compound  space group  system  method  change in the relaxation volume on pairing [Å³]  largest displacement of a host atom [Å]  Bader charge of Mn [e]  shortest Mn-Cu distance [Å]  displacement of Mn off the lattice site [Å]
Cu  #225  pair of substitutional manganese atoms on the Cu sublattice, 108-site supercell, r = 4.39 Å, lattice-site spacing 4.37 Å, 2 shared neighbours of the host, ↑↑ moments  r2SCAN  -0.2  0.04  0.72  2.55  0.01